W4Ba5O15 (P-3m1, #164), (0001) surface plane by r2SCAN → adsorption energy of whole H2 in r2SCAN -0.07 eV
Sr3GeO5 (P4/ncc, #130), (1 0 1) surface plane by r2SCAN → adsorption energy of whole H2 in r2SCAN -0.14 eV
MgLi4O3 (Imm2, #44), (0 1 0) surface plane by r2SCAN → adsorption energy of whole H2 in r2SCAN -0.09 eV
Sr3LaTi4O12 (Im-3), (110) surface by r2SCAN → adsorption energy of whole H2 in r2SCAN -0.13 eV
cubic La2O3, (1 1 1) surface plane by r2SCAN → adsorption energy of whole H2 in r2SCAN -0.10 eV
GaLa6Te5 (P-3m1, #164), (01-14) surface plane by r2SCAN → adsorption energy of whole H2 in r2SCAN -0.16 eV
Ga3Ni4Sb (R3, #146), (10-11) surface plane by r2SCAN → adsorption energy of whole H2 in r2SCAN -0.52 eV
ordered ZnTe0.125Se0.875 (F-43m, #216), (1 1 0) surface plane by r2SCAN → adsorption energy of whole H2 in r2SCAN -0.05 eV
Zn7CdRh8Sb8 (R-3m, #166), (0001) surface plane by r2SCAN → adsorption energy of whole H2 in r2SCAN -0.07 eV
GaRh4GeAs2 (P1, #1), (1 -1 0) surface plane by r2SCAN → adsorption energy of whole H2 in r2SCAN -0.44 eV
ordered RhIn0.5Ga0.5 (P4/mmm, #123), (1 0 2) surface plane by r2SCAN → adsorption energy of whole H2 in r2SCAN -0.55 eV
Ta2O5 (C2/c), (001) surface by r2SCAN → adsorption energy of whole H2 in r2SCAN -0.13 eV
Ba7Bi3O2 (I4/mmm), (001) surface by r2SCAN → adsorption energy of whole H2 in r2SCAN -0.11 eV
NiCs2C2 (P-3m1, #164), (10-10) surface plane by r2SCAN → adsorption energy of whole H2 in r2SCAN -0.10 eV
Pu2C3-type Y2C3, (1 1 0) surface plane by r2SCAN → adsorption energy of whole H2 in r2SCAN -0.20 eV
IrCoBi2Se2 (P2_1, #4), (1 0 2) surface plane by r2SCAN → adsorption energy of whole H2 in r2SCAN -0.15 eV
Pt2Ir5 (R-3m, #166), (0001) surface plane by r2SCAN → adsorption energy of whole H2 in r2SCAN -0.16 eV
Sc5Ge2S3 (C2/m), (010) surface by r2SCAN → adsorption energy of whole H2 in r2SCAN -0.23 eV
NiCdSi2O6 (C2/c, #15), (0 1 0) surface plane by r2SCAN → adsorption energy of whole H2 in r2SCAN -0.11 eV
Zn3NiMgLi (C2, #5), (0 0 1) surface plane by r2SCAN → adsorption energy of whole H2 in r2SCAN -0.09 eV
SnRh2Te (Pmn2_1, #31), (0 0 1) surface plane by r2SCAN → adsorption energy of whole H2 in r2SCAN -0.46 eV
Ag7Pd (Fm-3m, #225), (1 1 1) surface plane by r2SCAN → adsorption energy of whole H2 in r2SCAN -0.24 eV
NaCr2O4 (Fd-3m), (311) surface by r2SCAN → adsorption energy of whole H2 in r2SCAN -0.16 eV
Ga5AuTi2 (P4/mmm, #123), (1 1 2) surface plane by r2SCAN → adsorption energy of whole H2 in r2SCAN -0.43 eV